Mg2GeSiN4 (space group Pc) was studied in SevenNet-l3i5 (machine-learned potential), where its bulk modulus equals 157 GPa.
SnSiO₄ (space group No. 20) was studied in MACE-MPA-0 (machine-learned potential), where its bulk modulus equals 19 GPa.
Pb₆SeSTe₄ (space group No. 65) was studied in MACE-MPA-0 (machine-learned potential), where its bulk modulus equals 39 GPa.
Mg12Co5Ni (space group C222) was studied in EAM (force field) (remark: doubtful: it relaxed to a cell whose proportions differ from the given one's by over 8%), where its bulk modulus equals 65 GPa.
Within MACE-MPA-0 (machine-learned potential), YBiAlGaO6 (space group R3) is found to have a bulk modulus of 134 GPa.
Al₇Cd (space group No. 10) was studied in MACE-MPA-0 (machine-learned potential), where its bulk modulus equals 76 GPa.
Ti₂Pb₂O₅S (space group No. 38) was studied in DFT-PBE, where its bulk modulus equals 60 GPa.
Within DFT-PBE, potassium bismuthate (KBiO₃) (space group No. 148) is found to have a bulk modulus of 52 GPa.
Nb5VN3 (space group Cm) was studied in PET-OMat-S (machine-learned potential), where its bulk modulus equals 237 GPa.
Within MACE-MPA-0 (machine-learned potential), InY₂N₃ (space group No. 47) is found to have a bulk modulus of 150 GPa.
MoW₂S₃Se₃ (space group No. 8) was studied in PET-OMat-S+D3(BJ) (machine-learned potential), where its bulk modulus equals 56 GPa.
Within PET-OMAD-S (machine-learned potential), MoTiN₂ (space group No. 187) is found to have a bulk modulus of 297 GPa.
VTa₂C₃ (space group No. 139) was studied in DFT-PBE, where its bulk modulus equals 308 GPa.
Al₃Ga₂As₄Sb (space group No. 160) was studied in PET-MAD-S 1.6 (machine-learned potential), where its bulk modulus equals 64 GPa.
Ga₂Al₂PAs₂Sb (space group No. 3) was studied in DFT-PBE, where its bulk modulus equals 62 GPa.
Within PET-OMAD-S (machine-learned potential), Hf₃CN₂ (space group No. 139) is found to have a bulk modulus of 252 GPa.
Within DFT-PBE, Al₃GaB₂N₆ (space group No. 8) is found to have a bulk modulus of 223 GPa.
Within PET-MAD-S 1.6 (machine-learned potential), YSc2GaAlN5 (space group Cm) is found to have a bulk modulus of 185 GPa.
Within Stillinger-Weber (force field), Zn₃Hg₂S₄Se (space group No. 44) is found to have a bulk modulus of 74 GPa.
Within MACE-MPA-0 (machine-learned potential), GaAl₃In₄O₁₂ (space group No. 146) is found to have a bulk modulus of 183 GPa.
Within SevenNet-l3i5 (machine-learned potential), MgZnGe2O6 (space group C2/c) is found to have a bulk modulus of 59 GPa.
ZnMg₂CdO₄ (space group No. 38) was studied in DFT-PBEsol, where its bulk modulus equals 112 GPa.
Within PET-OMat-S (machine-learned potential), NiIrCoRuSi₈ (space group No. 10) is found to have a bulk modulus of 161 GPa.
Within MACE-MPA-0 (machine-learned potential), Fe₂CsSiAs (space group No. 107) is found to have a bulk modulus of 41 GPa.